Simulation summary

| Formula | Case | Theory | Remark | NQCC C_Q for ¹⁷O [MHz] | Electric field gradient asymmetry parameter |
|---|---|---|---|---|---|
| low-density amorphous InGaZnO$_4$ (4.75 g/cm³) | O atom (bonded to 3 In; 3.08 Å from the defect) at an O vacancy (charge 0; the missing O was bonded to 3 In; nearest metals In at 1.8 Å, In at 1.9 Å, In at 2.3 Å, Ga at 3.2 Å and Zn at 3.6 Å) | r²SCAN | such values missed their lab check; a learned potential made the glass | 5.92 | 0.09 |